formula & system & functional & remark & result \\
\hline
diamond(100)-(2×1), with one H on each dimer atom, after replacing 7.9 H per nm² by F & 1.01 nm² cell & rev-vdW-DF2//r²SCAN+rVV10 & r2SCAN+rVV10 missed its lab check on level shifts & ΔV_vac relative to the unmodified surface, referenced to the bulk-like potential in the slab interior 2.27 eV \\
α-cristobalite SiO2(101) with 4.9 single silanols per nm² & reaction O-SiH2(NEt2)* + H2O2 → O-SiH2(OOH)* + HNEt2 (co-reactant's ligand exchange; following O-H* + SiH2(NEt2)2 → O-SiH2(NEt2)* + HNEt2; the grafted Si is bonded to one O of the surface), 1.63 nm² cell & HSE06-D3(BJ)//r²SCAN+rVV10 & not checked against measurements & reactant adsorption energy (negative if bound) -0.64 eV; ΔE from infinitely separated reactants to infinitely separated products for the best of the sites tested -0.33 eV \\
hexagonal GaN & pair made of a vacant Ga site and Mg at the Ga position (Va_Ga–Mg_Ga), net spin 2 μB at charge -2 and 1 μB at charge -3 & HISS & the pair isn't bound at some charges & ΔQ (-2/-3) 1.78 amu^½ Å; maximum ionic displacement between the -2 and -3 charge states 0.12 Å \\
clean monoclinic ZrO2(001) surface & etch step *OH + *OH → *O + H2O(g) (H2O forming from OH and a neighbouring OH; once the site has reacted with 2 HF), 1.07 nm² cell & rev-vdW-DF2//r²SCAN+rVV10 & not checked against measurements; other bonds change too; the initial surface may have a lower form; the surface is metastable, as it has a lower form & reaction energy (to the separated products, at the best site found) 1.80 eV \\